Simulation summary

| Compound | Symmetry | Case | Theory | Remark | Result |
|---|---|---|---|---|---|
| α-cristobalite SiO₂(101) with 4.9 Q3 silanols (single Si-OH) per nm² | - | reaction O-Ni(dmamp)* + H2O → O-Ni(OH)* + Hdmamp (co-reactant's ligand exchange; following O-H* + Ni(dmamp)2 → O-Ni(dmamp)* + Hdmamp; the grafted Ni is bonded to one O and one OH of the surface; dmamp = 1-dimethylamino-2-methyl-2-propoxo), 1.63 nm² cell | r2SCAN+rVV10 | this method missed its lab check on barriers; a lower path may exist; a spin crossing wasn't calculated; the reference surface isn't in its lowest form; the reference surface relaxed to a lower form | activation barrier from the adsorbed state 0.43 eV; reverse activation energy from the adsorbed products 0.20 eV; overall kinetic barrier for reaction and desorption (largest cumulative climb between any state and a later one) 1.83 eV |
| monoclinic HfO2 | P21/c | Nb on Hf's site next to Si on Hf's site, charge 0, spin 1/2, about C1 symmetry, nucleus: O with 2 Hf at 2.04 to 2.10 Å and 1 Nb at 2.07 Å, 2.07 Å from the atom with the most spin | DFT-HSE06 | - | isotropic ¹⁷O HFCC 3.42 MHz; anisotropic ¹⁷O hyperfine coupling constant b (A∥ = a + 2b) -3.45 MHz; nuclear quadrupole coupling constant of ¹⁷O -1.51 MHz; asymmetry of the EFG tensor 0.75; site spin magnetisation (Voronoi-cell integration) 0.034 electrons; spin-up minus spin-down p occupation in the atom's PAW sphere 0.005 electrons |